| Compound | Symmetry | Functional | Volume [Å³/atom] |
|---|---|---|---|
| RbHfZr2TaN5 | P3m1 | r²SCAN | 13 |
| ilmenite-type VCuO3 | No. 148 | r²SCAN | 10 |
| LiNaS3 | No. 2 | r²SCAN | 21 |
| NaZr2CH2 | No. 164 | r2SCAN+rVV10 | 14 |
| ZnMgO2 | No. 65 | r2SCAN+rVV10 | 12 |
| Pt4IrCo4 | No. 63 | r²SCAN | 14 |
| Ac2YBaSbTe3 | No. 123 | r2SCAN+rVV10 | 37 |
| Ba3SnP8F48 | No. 38 | HSE06+D3 | 15 |